r²SCAN+U run on RuNiSr2O6 in No. 87 finished: mean Bader atomic volume of strontium = 15.5 Å3, mean Bader atomic volume of nickel = 8.1 Å3, mean Bader atomic volume of ruthenium = 9.1 Å3, mean Bader atomic volume of oxygen = 12.0 Å3
r²SCAN+rVV10 run on As2Se2S in No. 12 finished: mean Bader atomic volume of arsenic = 18.4 Å3, mean Bader atomic volume of selenium = 27.8 Å3, mean Bader atomic volume of sulfur = 26.2 Å3
r²SCAN+rVV10 run on C40H20F10O6 in No. 2 finished: mean Bader atomic volume of carbon = 9.3 Å3, mean Bader atomic volume of hydrogen = 6.5 Å3, mean Bader atomic volume of oxygen = 15.3 Å3, mean Bader atomic volume of fluorine = 15.6 Å3
r²SCAN run on BiCaO2Br in No. 11 finished: mean Bader atomic volume of calcium = 12.9 Å3, mean Bader atomic volume of bismuth = 23.0 Å3, mean Bader atomic volume of oxygen = 15.3 Å3, mean Bader atomic volume of bromine = 38.8 Å3
r²SCAN+U run on AgNiAuO4 in Imma finished: mean Bader atomic volume of silver = 18.9 Å3, mean Bader atomic volume of nickel = 9.1 Å3, mean Bader atomic volume of gold = 13.3 Å3, mean Bader atomic volume of oxygen = 11.4 Å3
r²SCAN run on In4Pd2CeNa in No. 38 finished: mean Bader atomic volume of sodium = 9.4 Å3, mean Bader atomic volume of cerium = 22.9 Å3, mean Bader atomic volume of palladium = 24.1 Å3, mean Bader atomic volume of indium = 25.2 Å3
r²SCAN run on InPt5 in No. 12 finished: mean Bader atomic volume of platinum = 16.6 Å3, mean Bader atomic volume of indium = 12.7 Å3
r²SCAN run on SrPt2As2 in P21/c finished: mean Bader atomic volume of strontium = 17.7 Å3, mean Bader atomic volume of platinum = 22.6 Å3, mean Bader atomic volume of arsenic = 18.7 Å3
r²SCAN run on Au6Pd2Mn3 in No. 12 finished: mean Bader atomic volume of manganese = 10.9 Å3, mean Bader atomic volume of palladium = 15.9 Å3, mean Bader atomic volume of gold = 20.8 Å3
r²SCAN run on ZnCu2Zr3 in No. 123 finished: mean Bader atomic volume of zirconium = 16.2 Å3, mean Bader atomic volume of copper = 19.0 Å3, mean Bader atomic volume of zinc = 19.5 Å3
r²SCAN run on NaAtO2F2 in No. 63 finished: mean Bader atomic volume of sodium = 8.2 Å3, mean Bader atomic volume of astatine = 16.7 Å3, mean Bader atomic volume of oxygen = 17.6 Å3, mean Bader atomic volume of fluorine = 16.7 Å3
r²SCAN run on Sn7ZnBa2 in No. 115 finished: mean Bader atomic volume of barium = 30.5 Å3, mean Bader atomic volume of zinc = 24.6 Å3, mean Bader atomic volume of tin = 32.6 Å3
r²SCAN run on Ga2Mg3Sr in No. 12 finished: mean Bader atomic volume of strontium = 22.0 Å3, mean Bader atomic volume of magnesium = 9.7 Å3, mean Bader atomic volume of gallium = 46.8 Å3
r²SCAN run on Ga3FeSc2 in No. 2 finished: mean Bader atomic volume of scandium = 11.7 Å3, mean Bader atomic volume of iron = 17.7 Å3, mean Bader atomic volume of gallium = 20.5 Å3
r²SCAN+rVV10 run on HgBaRb2Cl6 in No. 14 finished: mean Bader atomic volume of rubidium = 28.6 Å3, mean Bader atomic volume of barium = 27.0 Å3, mean Bader atomic volume of mercury = 19.7 Å3, mean Bader atomic volume of chlorine = 35.3 Å3
r²SCAN run on PtIr2RhLa6 in No. 146 finished: mean Bader atomic volume of lanthanum = 27.7 Å3, mean Bader atomic volume of rhodium = 32.6 Å3, mean Bader atomic volume of iridium = 35.0 Å3, mean Bader atomic volume of platinum = 34.9 Å3